Q: What does dielectric-dependent range-separated hybrid r²SCAN give for a vacancy of Pt beside a vacancy of Se in free-standing monolayer 1T-PtSe2?
A: The most stable charge state for E_F at midgap is 0.00 e, the maximum stable charge state is 1 e and the stable charge state, min. is -1 e.

Task: estimate the RPBE//rev-vdW-DF2 result for CH3NH2(a) → CH3NH(a) + H(a) on the (110) face of CsCl-prototype RuSi terminated by both Ru and Si (remark: not checked against measurements).
Answer: reaction energy at infinite separation of the adsorbed species 0.60 eV

Q: What does r²SCAN+rVV10 on rescaled rev-vdW-DF2 geometries give for a substitutional Al impurity at a lattice site 3.9 Å beneath the (100) surface of Pd (remark: the same calculation in rev-vdW-DF2 missed its lab check on pure metals)?
A: The E_sub (Al replacing Pd, solid Al and Pd as references) is -2.91 eV.

Q: What does ωB97M-V/SMD//B3LYP-D4 with no outer waters give for aqueous [VCl(OH)(H2O)4]⁺ (octahedral, triplet)?
A: The HOMO energy is -9.531 eV, the lowest unoccupied molecular orbital (LUMO) energy (state may be diffuse) is -0.093 eV, the Gibbs energy of solvation in a continuum solvent is -391.2 kJ/mol and the dipole moment in the center-of-mass frame is 14.80 D.

Q: What does PW6B95-D3(BJ) on a saddle from the learned potential OrbMol-v2 give for the gas-phase silylation Pt(MeCp)(CH3)3 + SiH2Cl2 → Pt(SiHCl2)(MeCp)(CH3)2 + CH4 (remark: not checked against measurements; DFT didn't confirm this saddle)?
A: The saddle-point electronic energy relative to the reactant asymptote on the singlet PES (step 1 of 2) is 118.6 kJ/mol.

Task: estimate the r²SCAN+rVV10 result for polar orthorhombic (Pca21) ZrO2 with Yb on 6.25% of the cation sites and compensating vacancies on 1.56% of the O sites (stress-free, one quasi-random Zr30Yb2O63 cell, uniform polarization reversal with the polar and spacer layers swapping roles) (remark: not checked against measurements).
Answer: energy barrier for polarization reversal 33.3 meV per formula unit, E_reversed − E_initial (dopants fixed in place) 14.2 meV per formula unit and half of the polarisation reversal 2P_s along the c-axis 48.2 μC cm⁻²

Q: What does r2SCAN give for Rh interstitial in a-Ni50Ta50 (relaxed from the largest voids, mean over sites) (remark: not checked against measurements; a learned potential made the glass)?
A: The formation energy with μ_Rh = E(bulk Rh) is -0.55 eV.

Q: What does transition-state theory on r²SCAN+rVV10 give for the reaction O-H* + InMe3 → O-InMe2* + CH4 (InMe3 = trimethylindium) at a full inhibitor layer of (dimethylamino)trimethylsilane (bound by SiMe3(NMe2) + H* → SiC3H9* + C2H7N; 2.8 per nm²), less one molecule per cell, on a-SiO2 slab with 4.1 surface OH per nm² (1.45 nm² cell, gas at 10 Pa) (remark: not checked against measurements; one patch of a glass that a learned potential made; the slab has a lower form; with estimated vibrations)?
A: The Arrhenius activation energy of the surface reaction starting from the adsorbed state at 250 °C is 0.65 eV, the log10 of the pre-exponential factor for the reaction from the adsorbed state in s⁻¹ at 250 °C is 13.2, the log10 of the forward rate constant from the adsorbed state (s⁻¹) at 250 °C is 6.9, the lg(k_rev/s⁻¹), T = 250 °C is -5.8, the Arrhenius activation energy for product desorption into the gas phase at 250 °C is 0.11 eV and the log10 of the prefactor of desorption of the gaseous product in s⁻¹ at 250 °C is 13.2.

Q: What does transition-state theory on r²SCAN+rVV10 give for GeCl4 adsorbed on pristine Si0.5Ge0.5(100) with tilted dimers in a p(2×2) arrangement (1.22 nm² cell, gas at 10 Pa) (remark: not checked against measurements; one random arrangement of the alloy)?
A: The log10 of the equilibrium fractional coverage by the intact molecule at 250 °C, ignoring reactions is -8.0.

Task: estimate the r²SCAN-D4/SMD//B3LYP-D4 result for the aqueous-phase attack of the H2PO4⁻ ion that cleaves the Si–N bond of Si(OH)3-NHSiH3 (a cluster representing silicon nitride) (3 further explicit waters, etchant at 1 mol/L, associative path) (remark: this method missed its lab check).
Answer: ΔG of the reactant complex vs. separated reactants (25 °C) -3.1 kJ/mol, relative Gibbs energy of TS1 (Si-O bond forming and H transfer, 25 °C, separated reactants taken as zero) 53.9 kJ/mol, G_rel of the intermediate (adduct, 25 °C, separated reactants as reference) -4.1 kJ/mol, Gibbs free energy change ΔG on going from the separated reactants to the second TS (Si–N scission) at 25 °C 0.0 kJ/mol and Gibbs free energy change from the separated reactants to the product complex at 25 °C -38.0 kJ/mol

Q: What does ωB97M-V//ωB97X-D3(BJ) give for gaseous NHBr (name: bromohydridonitrogen) (remark: not checked against measurements)?
A: The IE_v is 10.40 eV, the EA (vertical) is 1.24 eV, the electron affinity (adiabatic, anion in loosely held pieces) is 1.60 eV and the VDE of the anionic complex of weakly interacting fragments is 3.76 eV.

Q: What does LDA give for Ca-doped SrTiO3 perovskite (4 Ca replacing Sr per 8 f.u.) (one quasi-random cell, (001) film clamped to the lattice of LaNiO3, space group Pm, pseudocubic axes a ≤ b, single domain at 0 K and fixed strain) (remark: the same calculation in r2SCAN+rVV10 missed its lab check; the perovskite cell's tilts and polarity may come from its cation order; for one orientation of the dopants; the cell is polar, so this may be a frozen ferroelectric's response; omits the quantum motion that keeps real SrTiO3 non-polar)?
A: The out-of-plane dielectric constant between fields of ±1 MV/cm is 58.9, the induced polarization along the film normal at E = 1 MV/cm (stiffer bias polarity) is 4.22 μC cm⁻² and the stored energy density U (E = 1 MV/cm, out of plane, stiffer polarity) is 2.03 J/cm³.

Task: estimate the r²SCAN-D4//ωB97X-D3(BJ) result for gaseous Mo(CO)3(NH3)⁺ (doublet, cation of: amminetricarbonylmolybdenum).
Answer: change in electronic energy from doublet to quartet 0.57 eV

Q: What does r²SCAN+rVV10 give for adsorbed GaCl3 on β-Si3N4(0001) with surface densities of 6.0 nm⁻² NH2 and 6.0 nm⁻² NH (coverage 0.67 per nm², intact)?
A: The length of the shortest adsorbate-to-surface Ga-N bond is 1.97 Å, the smallest H-acceptor separation among surface-donated N-H···Cl hydrogen bonds is 2.60 Å and the largest change in gallium-chlorine bond length on adsorption is 0.074 Å.

Q: What does r2SCAN give for an O atom (bonded to 2 In and 1 Ga; to 3 In and 1 Ga without the defect; 3.14 Å from the defect) at an O vacancy holding one H (charge -1; as H on metal; the missing O was bonded to 1 In, 2 Ga and 1 Zn; nearest metals Zn at 1.6 Å, In at 2.0 Å, Ga at 2.3 Å, In at 3.2 Å and Ga at 3.4 Å) in low-density a-InGaZnO4 (ρ = 5.24 g/cm³) (remark: such values missed their lab check; a learned potential made the glass; it may ionize in a larger cell; metals trap two of the electrons, and in HSE06 such forms are almost never as stable as charge +1)?
A: The electric quadrupole coupling constant C_Q of the O-17 nucleus is 4.43 MHz and the EFG tensor asymmetry is 0.46.

Q: What does optB86b-vdW on r²SCAN geometries give for a Ru interstitial defect in cubic cobalt disilicide (CoSi2) [No. 225] (remark: not checked against measurements)?
A: The heat of solution of Ru from bulk ruthenium is -0.31 eV.

Task: estimate the optB88-vdW//rev-vdW-DF2 result for the elementary step CH3CCHCCH* → CH3CCHC* + CH* on NiSi(111) with mixed Ni/Si termination (remark: not checked against measurements).
Answer: reaction energy at infinite separation of the adsorbed species 0.30 eV

Task: estimate the CCSD(T)//ωB97X-D3(BJ) result for the BI2 + F⁺ + 2e⁻ channel in the electron ionization of gas-phase BFI2 (remark: not checked against measurements).
Answer: 0 K thermochemical threshold energy 24.17 eV

Q: What does optB88-vdW//r²SCAN+rVV10 give for the reaction Ru(tmm)(CO)3 → Ru(tmm)(CO)2* + CO* (Ru(tmm)(CO)3 = tricarbonyl(trimethylenemethane)ruthenium) at a full inhibitor layer of diethyl sulfide (bound by Et2S → C4H9S* + ½ H2; 2.7 per nm²) on bare copper(111) (1.48 nm² cell) (remark: not checked against measurements; the inhibitors move aside, over an unknown barrier; the top may be a constrained point on the way into the layer)?
A: The transition-state energy relative to the separated reactants is 1.15 eV, the reaction barrier from the adsorbed state is 1.65 eV and the TS energy on the inhibited surface relative to that on the uninhibited surface, each at its best site is 1.19 eV.

Q: What does HSE06 give for a N interstitial defect in monoclinic boron carbide (B4C) [No. 8] (remark: a lower state may be missing; this method missed its lab check on levels)?
A: The free-to-bound emission linewidth at 300 K (electron capture in charge state 0) is 0.37 eV.

Q: What does HSE06 give for an Al interstitial defect in α-niobium dioxide [No. 88] (remark: this charge state isn't settled)?
A: The nearest-neighbor Al-O distance (charge state +3) is 1.78 Å and the nearest-neighbor Al-O distance (charge state +2) is 1.78 Å.

Task: estimate the RPBE//rev-vdW-DF2 result for Ru(dmpd)2 adsorbed on Ru(10-11) (dmpd: 2,4-dimethylpentadienyl) (remark: the same calculation in rev-vdW-DF2 missed its lab check).
Answer: adsorption energy E_ads (negative = bound) 1.05 eV and formation energy referenced to solid Ru and gas-phase CH4 and H2 17.28 eV

Task: estimate the r²SCAN on r²SCAN+rVV10 geometries result for a surface Mo atom (bonded to O and 10 Mo, and to 2 O of the adsorbate; 1.1 Å below the adsorbate-free surface's top heavy atom; Mo-O 2.23 Å, Mo-Mo 2.60 to 3.22 Å, Mo-adsorbate O 2.13 to 2.23 Å) beside reacted hexafluoroacetylacetone (enol) (split into C5HF6O2 (on Mo) and H (on O)) on Mo(110), with half a layer of O in threefold hollows (2×1) (coverage 0.89 per nm²) (remark: other products may be lower).
Answer: atoms-in-molecules (AIM) charge on Mo in the ground state 0.64 e and QTAIM charge of Mo in the presence of the core hole, including the hole's charge 0.21 e

Q: What does harmonic transition-state theory on rev-vdW-DF2 give for MoO(NH)Cl2_ads → MoOCl2_ads + NH_ads on Mo2N(001) (β phase, Mo/N surface termination) (remark: this method missed its lab check on barriers)?
A: The log10(k_f/s⁻¹) at 200 °C is -2.0, the log10(k_f/s⁻¹) at 300 °C is 0.6, the log10(k_f/s⁻¹) at 400 °C is 2.5 and the log10 of the reverse rate coefficient in s⁻¹ per surface site at 300 °C, for unit coverages of the reacting species is 3.6.

Q: What does HSE06 (relaxed in HSE06) give for F-doped amorphous In-Zn-O (one F_O, In:Zn = 1:1) (at an O site originally bonded to Zn at 1.96 Å, In at 2.02 Å, In at 2.14 Å) (remark: a learned potential made the glass; not checked against measurements; one site in one model)?
A: The E_c − ε(1+/1−) is -0.94 eV.

Task: estimate the HSE06 result for the Cu-Li pair (Cu_Zn–Li_Zn) in zincite (zinc oxide) (in its lowest form at each charge) (remark: not checked against measurements).
Answer: change in defect formation energy at -1.5% volumetric strain under hydrostatic deformation, charge state -1, Fermi level at the VBM -53 meV, change in defect formation energy at +1.5% volumetric strain under hydrostatic deformation, charge state -1, Fermi level at the VBM 42 meV, formation enthalpy change of the defect in charge state -1 with -2% equibiaxial strain in the (001) plane, Fermi energy at the valence-band edge -105 meV, formation enthalpy change of the defect in charge state -1 with +2% equibiaxial strain in the (001) plane, Fermi energy at the valence-band edge 27 meV, change in defect formation energy at -1% strain under uniaxial stress along [100] for charge state -1, most favorable orientation, Fermi level at the VBM -27 meV and change in defect formation energy at +1% strain under uniaxial stress along [100] for charge state -1, most favorable orientation, Fermi level at the VBM -13 meV

Task: estimate the PBEsol + spin-orbit coupling + a Boltzmann-Landauer line model result for a polycrystalline gold (fcc) interconnect line with a 1 nm insulating liner (trench twice as deep as wide, 295 K, diffuse walls, grain length three times the conductor's width) (remark: not checked against measurements; some of the line model's inputs missed their lab checks; the grain boundaries' resistance may not be converged; the grain boundaries' resistance may depend on the cell).
Answer: resistance per length, 12 nm wide trench 413 Ω/μm

Q: What does r²SCAN+rVV10 give for a C atom (bonded to H and 2 C, and to Si of the surface; one of 2 alike) of intact adsorbed benzotriazole on bare Si(100) in the p(2×2) buckled-dimer reconstruction (coverage 0.85 per nm²)?
A: The C–H bond length is 1.09 Å, the lower end of the C–C bond-length range is 1.48 Å, the d_max(C–C) is 1.57 Å, the carbon–silicon bond distance to the surface is 2.04 Å and the z − z(top heavy atom of the adsorbate-free surface) is 1.3 Å.

Q: What does LAK on r²SCAN geometries give for 3C-SiC (F-43m) with P on 3.12% of the Si sites (1.5×10²¹ cm⁻³) (periodic array of neutral dopants, at the undoped r2SCAN lattice, no spin-orbit coupling) (remark: not checked against measurements)?
A: The free-electron count per dopant is 1.

Q: What does r²SCAN with semicore states give for an O atom (bonded to 2 In and 1 Ga at 1.83 to 2.18 Å) in amorphous phase of In-Ga-Zn-O with 4:2:3 cation stoichiometry (defect-free, quenched sample 5) (remark: such values missed their lab check; a learned potential made the glass)?
A: The electric quadrupole coupling constant C_Q of the O-17 nucleus is 4.33 MHz.

Q: What does r²SCAN+rVV10 give for the reaction B-C + H2O → B-OH + H-C of one molecule with one B-C bond in amorphous SiBCN with 8% H (modelled as Si28B24N54C8H10) (at one 1.55 Å bond picked as typical, with the attacked B bonded to 2 N and 1 C, and the leaving C to 2 B and 2 Si at angles of 99°, 111° and 118° to the bond, at the transition state) (remark: the glass is a bond-switching model)?
A: The ν_imag (rest of the glass frozen) is 1054 cm⁻¹, the d(B–C) between the attacked and leaving atoms is 1.84 Å, the distance from the molecule-derived O to the attacked B site is 1.55 Å, the O(molecule)–H(transferred) distance is 1.35 Å and the d(C_leaving–H_transferred) is 1.31 Å.

Task: estimate the PBEsol + Boltzmann transport with a constant mean free path result for NaTl-type LiCd (r2SCAN structure) (remark: not checked against measurements).
Answer: transverse orbital magnetoresistance Δρ/ρ at Bλ = 100 T nm (averaged over three axes) 0.50 %, transverse orbital magnetoresistance Δρ/ρ at Bλ = 1000 T nm (averaged over three axes) 19 %, relative resistivity change from orbital motion in a longitudinal magnetic field, averaged over three axes at Bℓ = 100 T nm 0.33 % and relative resistivity change from orbital motion in a longitudinal magnetic field, averaged over three axes at Bℓ = 1000 T nm 10 %